Calculated properties

Formula  Space group  System  Functional  Result
KBrCl  C2/m  -  r2SCAN + spin-orbit coupling  spin splitting of the valence band 0.00 meV; VB spin-splitting coefficient α 0.00 eV Å; energy separation of the spin-split conduction bands 0.00 meV; SOC-induced spin-splitting parameter α (conduction band) 0.00 eV Å
PdTeO4  No. 15  -  r2SCAN  E_form -0.7 eV per atom
Ba2Ir3ZnSn4  No. 115  recoil-free γ-ray resonance absorption by iridium-193  r2SCAN  mean isomer shift δ with respect to metallic iridium 0.02 mm/s
Pd3CuGe2  Ibam  -  r2SCAN  Pd 4d partial density of states at the Fermi level per eV per Pd atom 0.34; Cu 3d partial density of states at the Fermi level per eV per Cu atom 0.16; Ge 4s partial density of states at the Fermi level per eV per Ge atom 0.13; Ge 4p partial density of states at the Fermi level per eV per Ge atom 0.59
Cu2MnTi3Se8  No. 166  -  r2SCAN  Cu-site Vzz 0.38 ×10²¹ V/m²; asymmetry parameter of the electric field gradient at Cu 0.00; absolute value of the nuclear quadrupole coupling constant of copper 2.00 MHz; highest ν_NQR(Cu) 0.999 MHz; Mn-site Vzz -0.12 ×10²¹ V/m²; asymmetry parameter of the electric field gradient at Mn 0.00
Ti2RhIr  No. 63  -  r2SCAN  average volume per atom 15 Å³/atom
Mg3Zr12Ti  No. 123  -  r2SCAN  average volume per atom 22 Å³/atom
C4H8Cl2CuN2O4  No. 15  -  r2SCAN+rVV10  theoretical band gap 1.6 eV